With PET-MAD-S 1.6 (machine-learned potential), we obtain for orthorhombic ordered Ba0.5Sr0.5MgAg (Cmcm) a transverse speed of sound in a polycrystal of 1.806 km/s and an elastic Debye temperature of 193.5 K.
Calculations on tetragonal Li2PbSnS2Se2 (P-42_1m) with PET-OMat-S (machine-learned potential) yield a transverse speed of sound in a polycrystal of 1.647 km/s and an elastic Debye temperature of 184.8 K.
Calculations on tetragonal ordered In0.25Ga0.5Al0.25As (I-4) with DFT (PBEsol) yield a transverse speed of sound in a polycrystal of 2.718 km/s and an elastic Debye temperature of 311.9 K.
Calculations on ScYSe3 (P21/m) with r2SCAN meta-GGA yield a transverse speed of sound in a polycrystal of 2.236 km/s and an elastic Debye temperature of 246.6 K.
With r2SCAN meta-GGA, we obtain for Ag7Cd (Fm-3m) (remark: doubtful) a transverse speed of sound in a polycrystal of 1.330 km/s and an elastic Debye temperature of 172.7 K.
Calculations on Mg2SiSe4 (P-3m1) with DFT (PBEsol) yield a transverse speed of sound in a polycrystal of 2.290 km/s and an elastic Debye temperature of 267.6 K.
With PET-MAD-S 1.6 (machine-learned potential), we obtain for orthorhombic HfZrAg (Immm) a transverse speed of sound in a polycrystal of 2.154 km/s and an elastic Debye temperature of 260.1 K.
With MACE-MPA-0 (machine-learned potential), we obtain for tetragonal W2NiPt (I4/mmm) a transverse speed of sound in a polycrystal of 2.543 km/s and an elastic Debye temperature of 348.1 K.
Calculations on tetragonal LaCoSiP (P4/nmm) with HSE06 hybrid DFT yield a transverse speed of sound in a polycrystal of 3.069 km/s and an elastic Debye temperature of 381.8 K.
Calculations on Cu3AgO4 (P2) with MACE-MPA-0 (machine-learned potential) yield a transverse speed of sound in a polycrystal of 1.730 km/s and an elastic Debye temperature of 255.4 K.
Calculations on tetragonal Cs2NiF5 (P4/mmm) with DFT (PBEsol) yield a transverse speed of sound in a polycrystal of 1.841 km/s and an elastic Debye temperature of 223.1 K.
With r2SCAN meta-GGA, we obtain for ZrCrAs (Pnma) (on the lattice of ZrCrP) a transverse speed of sound in a polycrystal of 3.724 km/s and an elastic Debye temperature of 495.6 K.
Calculations on Ni2FeGaN (P4/mmm) with r2SCAN meta-GGA yield a transverse speed of sound in a polycrystal of 3.267 km/s and an elastic Debye temperature of 494.1 K.
With HSEsol, we obtain for orthorhombic Sr2AuAl (Amm2) a transverse speed of sound in a polycrystal of 1.572 km/s and an elastic Debye temperature of 166.6 K.
Calculations on triclinic CaLa3Pt2Si2 (P-1) with PET-MAD-S 1.6 (machine-learned potential) yield a transverse speed of sound in a polycrystal of 1.525 km/s and an elastic Debye temperature of 174.2 K.
With PET-OMat-S (machine-learned potential), we obtain for HfZr3Pb2As2 (P-6m2) a transverse speed of sound in a polycrystal of 1.796 km/s and an elastic Debye temperature of 211.6 K.
With DFT (PBEsol), we obtain for MnCo2Ga3 (P4/mmm) a transverse speed of sound in a polycrystal of 2.975 km/s and an elastic Debye temperature of 433.9 K.
Calculations on orthorhombic Cu2HgGeTe4 (Ama2) with PET-MAD-S 1.6 (machine-learned potential) yield a transverse speed of sound in a polycrystal of 1.543 km/s and an elastic Debye temperature of 168.0 K.
Calculations on KTlGe2H6 (Pm) with r2SCAN meta-GGA yield a transverse speed of sound in a polycrystal of 1.167 km/s and an elastic Debye temperature of 150.7 K.
Calculations on trigonal BaIrRhO6 (P-31c) with MACE-MPA-0 (machine-learned potential) yield a transverse speed of sound in a polycrystal of 2.114 km/s and an elastic Debye temperature of 282.0 K.
Calculations on trigonal RuCoNi (P3m1) with r2SCAN meta-GGA yield a transverse speed of sound in a polycrystal of 3.348 km/s and an elastic Debye temperature of 488.1 K.
With DFT (PBEsol), we obtain for Mg3LuSc2N3O3 (C2/m) a transverse speed of sound in a polycrystal of 5.012 km/s and an elastic Debye temperature of 742.7 K.
With DFT (PBEsol), we obtain for NaHgS (C2/m) a transverse speed of sound in a polycrystal of 1.107 km/s and an elastic Debye temperature of 125.8 K.
Calculations on stannite Cu2MnGeSe4 with DFT (PBEsol) yield a transverse speed of sound in a polycrystal of 2.008 km/s and an elastic Debye temperature of 241.4 K.